DFT results

Crystal	Space group	Case	Method	Remark	Result
MnNi2	I41/amd	(001) surface, 10.8 Å film	DFT (PBEsol)	-	N(E) within ~0.2 eV of EF 1.028 states/eV per atom; spin polarization P close to the Fermi level 35.09 %; largest single-site spin moment (m_max) 3.667 Bohr magnetons
α-Zr2N2S	-	phosphorus replacing nitrogen, 1 of 12 replaced	r2SCAN meta-GGA	-	energy of substitution 4.05 eV
Ti13Ni2	P-1	-	HSE06 hybrid DFT	-	N(E) within ~0.4 eV of EF 0.736 states/eV per atom
tetragonal Ta2MoO6	P42/mnm	(001)-oriented surface, slab thickness = 8.5 Å	vdW-DF-cx	-	E_vac − EF 3.55 eV
orthorhombic Ca3SnF2	Cmcm	neutral vacant tin site, 24 atoms per supercell	DFT-LDA	doubtful	total magnetic moment per cell 0.138 Bohr magnetons; largest single-site spin moment (m_max) 0.021 Bohr magnetons
LiCu2TaSe3S	Cm	-	DFT (PBEsol)	-	static εr 6.1
Mg6Ir2Rh	-	(0001)-cut slab, ~8 Å thick, indexed on the ordered crystal's axes, outermost Mg replaced by Ag	BLYP	-	N(E) within ~0.2 eV of EF 0.567 states/eV per atom
Co3NiGe8	C2	neutral Ge interstitial, 36-atom cell, from the pure elements	HSE06 hybrid DFT	doubtful: it includes the strain energy of another functional's geometry	defect formation energy 2.77 eV
tetragonal Cs2ReFBr5	I4mm	(100)-oriented surface, slab thickness = 11.2 Å	r²SCAN+D3(BJ)	not the ground state	E_vac − E_CBM 4.43 eV
trigonal CaY2Te3	P-3m1	iodine replacing tellurium (next to 3 Ca and 3 Y), 1 of 27 replaced	r2SCAN meta-GGA	-	N(E) within ~0.4 eV of EF 0.391 states/eV per atom
trigonal TaSn3S2Se6	P3m1	neutral vacant selenium site (site 1 of 6), relative to the pure elements, supercell of 48 atoms	r²SCAN+D3(BJ)	-	defect formation energy 2.00 eV
NiAs-type AlAs	P63/mmc	-	AM05	-	N(E) within ~0.4 eV of EF 0.223 states/eV per atom